First-principles data

| crystal | space group | system | theory | remark | result |
|---|---|---|---|---|---|
| Ti6Ru4CuRh | I4/mmm | - | SOGGA | - | volume 14.1 Å³ per atom |
| In5GaP4As2 | P3m1 | As(P)⁰ defect (site 1 of 4), 36-atom cell, from the pure elements | GGA-PBEsol | - | formation energy 0.07 eV |
| Mg5Zn2In | Fmmm | Au(In) defect, 1 in 4 | MACE-MPA-0 (machine-learned potential) | doubtful | substitution energy -1.28 eV |
| Ag2CdSiS3Te | Cm | (010) surface, 7.9 Å film | TM | - | ionization energy 5.85 eV |
| Mg2NiSi | P63/mmc | (10-10) surface, 10.6 Å film | HSE | doubtful: it includes the strain energy of another functional's geometry | surface energy 1.42 J/m² |
| Ca4ZnAl | P4/mmm | - | GGA-PBEsol | - | density of states within about 0.4 eV of the Fermi level 0.728 states/eV per atom |
| WMoS3Se | - | In substituting for W in a sheet, 1 in 6 | GGA-PBEsol | - | net spin moment of the cell 1 μB; largest spin moment on one atom 0.116 μB |
| NbCuAl | I4mm | neutral Cu-on-Nb antisite, 27-atom cell | r2SCAN+SOC | - | density of states within about 0.4 eV of the Fermi level 0.406 states/eV per atom |
| BaGd2PdO5 | P4/mbm | (101) surface plane, 8.7 Å film | HSE | - | largest spin moment on one atom 6.928 μB |
| TiCo6Al5 | Cmmm | (010) surface, 18.1 Å film | HSE | doubtful: it includes the strain energy of another functional's geometry | surface energy 2.12 J/m² |
| YHBrI | R3m | 2D sheet, 2 layers | TASK | - | calculated smallest direct gap 4.285 eV |
| Ba2YHfO6 | Fm-3m | - | vdW-DF2 | - | density of states within about 0.4 eV of the Fermi level 0.833 states/eV per atom |